* AsKO5Zr [No. 15]: PBEsol wavenumber of the lowest-lying optical phonon at the Brillouin zone centre (negative if imaginary) 69.46 cm⁻¹, ⟨ε∞⟩ 3.667, directionally averaged long-wavelength refractive index 1.915
* Mg4PtCu [I422]: PBEsol atomic volume 18.0 A^3/atom